strained cells' levels (r2SCAN, without spin-orbit coupling) gives Ga2Al4O9 (P-3c1) (temperature: 300, bands: hse06, carriers: holes, doping: 19) a hole deformation potential of 1.8 eV. r2SCAN gives RhSbAs (P2_1/c) a V/N of 19.7 A^3/atom. PBEsol gives KYNi3As3O (P4/nmm) a middle plasma frequency divided by the lowest of 13.1. HSE06 predicts that B2O3 (P32) has a theoretical bandgap of 8.41 eV. As measured, B2O3 (amorphous) has an optical gap of 7.2 eV. r2SCAN gives Ca3Cu2(CN2)N2 (P-4m2) a V/N of 14.6 A^3/atom. r2SCAN+rVV10 gives La2AsI2 (P-3m1) a V/N of 36.4 A^3/atom. HSE06 gives CsAgPdCl6 (F-43m) a theoretical bandgap of 0.82 eV. r2SCAN predicts that KTaW2O9 (C2) has a V/N of 14.3 A^3/atom. r2SCAN predicts that ScRhH3 (Pm-3m) has a ΔE_f of -0.53 eV/atom. a learned potential, quasi-harmonic to first order, on a structure that the potential relaxed and DFT didn't predicts that Mg2Ir4CuSiB2 (P4/mbm) has a thermal expansion coefficient along the c axis at 300 K from a machine-learned potential of 8.7 ×10⁻⁶ K⁻¹. r2SCAN predicts that Mg3Sb (Pm-3m) has a resistivity ρ at 300 K of 8.7 uOhm cm. HSE06 with spin-orbit coupling gives Ba3H4I2 (P3m1) a HSE06 spin splitting at the conduction band minimum of 6 meV, a bandgap calculated using HSE06 with SOC of 3.14 eV, a spin splitting at the top of the valence band with the HSE06 hybrid functional of 0.000 meV, an α_R (VBM, HSE06) of 0.00 eV Å, an E_g^dir − E_g (HSE06+SOC) of 0.04 eV and a valley splitting Δ_v of the valence band edge at the HSE06 level of 0.000 meV. PBEsol gives ScSiS (P4/nmm) a ΔE_f of -1.28 eV/atom. r2SCAN gives NaAl(CO3)2 (R-3) a D_calc of 2.92 g/cc, an energy above the convex hull of competing phases of -77 meV/atom and a cohesive energy E_c of 5.76 eV/atom. r2SCAN predicts that Y4SiSb2Br (Pmmm) has a ΔE_f of -1.28 eV/atom. evGW0 from PBE predicts that PdBrF (P3m1) has an E_g^dir (evGW₀) of 2.46 eV.